Sr$_5$Bi$_3$N [I4/mcm] was studied in r2SCAN+rVV10, where its volume equals 33.4 Å³/atom.
Nb$_4$SnC$_2$P [P-6m2] was studied in r2SCAN meta-GGA, where its volume equals 14.8 Å³/atom.
Within r2SCAN meta-GGA, Pd$_7$Ge$_2$Te [I4/mmm] is found to have a volume of 16.5 Å³/atom.
Within r2SCAN meta-GGA, LiAgS$_4$O$_{14}$ [P-1] is found to have a volume of 14.0 Å³/atom.